First-principles data

[SevenNet-0 (machine-learned potential)] Ni₃Au₂(101̄1) (R3̄m), 9.4 Å thick layer: surface energy = 1.0 J/m²
[r2SCAN] B₂NP(112̄0) (R3m), 7.2 Å thick layer: ionization energy = 5.2 eV
[PBE] HfTi₅N₆(1 0 0) (C2/m), 4.5 Å thick layer (remark: doubtful: it includes the strain energy of another functional's geometry): surface energy = 3.0 J/m²
[LDA] HfTiGe₂(0 1 0) (Amm2), 7.6 Å thick layer: work function = 4.1 eV
[HSE06@PBE] zinc-blende SiSn(1 1 0), H-terminated 8.6 Å slab: computed smallest direct gap = 1.833 eV
[AM05] Li2ClF (P4/mmm) (remark: doubtful: the cells may differ in a second way, such as a distortion that only some of them made, so their differences needn't come from the stated change): computed band gap = 6.6 eV
[PBEsol] Si₃C₂Ge(1 0 0) (I4̄m2), 9.8 Å thick layer: density of states within about 0.2 eV of the Fermi level = 0.131 states/eV per atom
[PBE+D3] pilsenite (Bi₄Te₃): computed gap between filled and empty levels = 0.000 eV
[r2SCAN] maldonite (Au₂Bi), neutral gold vacancy, supercell size: 24 atoms: mean outward shift of the defect site's first shell of neighbours = -0.081 Å, largest shift of a host atom = 0.237 Å
[PBE+rVV10L] AuCu₂Sn(1 0 0) (Ama2), 6.5 Å thick layer: computed band gap = 0.0 eV
[PBE] RbCd4As3 (R-3m), (11-20) surface, 11.2 Å film (remark: doubtful: it includes the strain energy of another functional's geometry): surface energy = 0.4 J/m²
[r2SCAN] InGa₂AlSb₄ (P1), neutral gallium on the aluminum site, supercell size: 32 atoms: mean outward shift of the defect site's first shell of neighbours = -0.011 Å, largest shift of a host atom = 0.015 Å
[LDA] ZnIn₃Se₃S (Pm3̄m): volume = 22 Å³ per atom
[HSE06@PBE] SnSiO₄(1 0 0) (I4̄), 5.3 Å thick layer: ionization energy = 9.1 eV
[LDA] Hg2Zn3S5, (11-20) film, about 8 Å thick (on the ordered crystal's own axes), with Te for the outermost S: ionization energy = 5.6 eV
[PBEsol] GaIn₂B₅N₈ (Pm): elastic Debye temperature = 597.9 K
[PBE] Zr₂Au (I4/mmm), copper-for-gold substitution, 1 of 9 replaced: lattice constant a = 3.302 Å, lattice constant c = 11.64 Å, mean distance from the doped site to its 12 nearest neighbours = 3.068 Å, change in volume per atom = -0.811 %
[r²SCAN+D3(BJ)] 24H-cadmium iodide: electron effective mass = 0.72 electron masses
[SevenNet-0 (machine-learned potential)] In₂GaAlO₆ (Cm): highest zone-centre vibration of the computed cell = 720.1 cm⁻¹
[PET-OMat-S (machine-learned potential)] Al3InSb4 (Pm-3m): volume = 25 Å³ per atom
[MACE-MPA-0 (machine-learned potential)] hexagonal germanium dioxide(0001), 9.6 Å thick layer: surface energy = 0.5 J/m²
[PW91] CaIn₂ (P6₃/mmc), neutral calcium vacancy, supercell size: 36 atoms: density of states within about 0.4 eV of the Fermi level = 0.213 states/eV per atom
[PBE] wurtzite CdS (P63mc), (10-10) surface, 10.9 Å film: ionization energy = 5.9 eV; vs lab value: CdS (P63mc): ionisation energy 7.21 eV
[r²SCAN+rVV10] AlVC₂ (P3m1), neutral carbon vacancy (next to 1 Al and 3 V), 32-atom cell, μ_i = μ_i(pure element) (remark: doubtful: it includes the strain energy of another functional's geometry): formation energy = 0.4 eV